Q: What does mBEEF give for substitutional Sr on the Mg site (Sr_Mg) in magnesium orthogermanate [Fd-3m, no. 227] (substitution level 1/8) (remark: doubtful: it includes the strain energy of another functional's geometry)?
A: The substitution energy E_sub is 2.37 eV.

Q: What does r2SCAN+SOC give for substitutional Ag on the Ir site (Ag_Ir) in V6IrAl [Pm-3, no. 200] (substitution level 1/4)?
A: The substitution energy E_sub is 3.53 eV.

Q: What does PBEsol give for Ir substituting for Co (next to 4 Mn and 8 Ni) in MnFeCo2Ni4 [P4/mmm] (1 in 8)?
A: The substitution energy E_sub is -0.21 eV.

Q: What does PBEsol give for substitutional Ca on the Sc site (Ca_Sc) in Y4ScAs5 [I4/m, no. 87] (substitution level 1/4)?
A: The substitution energy E_sub is 0.67 eV.

Q: What does r2SCAN give for Ti substituting for W in W2C [P-31m] (1 in 18)?
A: The substitution energy E_sub is -2.05 eV.

Q: What does r2SCAN give for Y substituting for La (next to 3 As and 3 Se) in La8As4PSe3 [R-3m] (1 in 16)?
A: The substitution energy E_sub is 0.30 eV.

Task: estimate the optPBE-vdW result for substitutional S on the Br site (S_Br) in Ba2HgO2Br2 [C2/m, no. 12] (substitution level 1/8) (remark: doubtful: it includes the strain energy of another functional's geometry).
Answer: substitution energy E_sub 2.67 eV

Task: estimate the SevenNet-0 (machine-learned potential) result for substitutional Ag on the Hg site (Ag_Hg) in TlHgAsS3 [Cmce, no. 64] (substitution level 1/4).
Answer: substitution energy E_sub 0.12 eV